Y2Rh5Ga2Bi (space group P4/mbm, tetragonal) was studied in r2SCAN meta-GGA (remark: metallic, and in good metals electrons carry most of the heat), where its B/G equals 2.40, its longitudinal sound velocity equals 4.78 km/s, its shear-wave speed cs equals 2.47 km/s, its Debye sound velocity vD equals 2.77 km/s, its characteristic Debye temperature Θ equals 318 K and its κ_min equals 0.80 W/(m K).